Formula	System	Method	Remark	Harmonic wavenumber (intensity-weighted mean) [cm-1]
OH-terminated α-cristobalite SiO₂(101) with 4.9 single Si-OH groups per nm²	band of the Hf-O stretch of O bonded to C and Hf (mixed with the O-C stretch of CH3 bonded to O; 2 modes per cell) at the reacting site before the step O-Hf(OMe)3* → O-HfH(OMe)2* + H2C=O (earlier: Hf(OMe)4 monomer binds at O-H and loses OMe as MeOH), A_cell = 1.6 nm²	rev-vdW-DF2	such values missed their lab check in r2SCAN+rVV10; less sure, as it couples to atoms that were held	477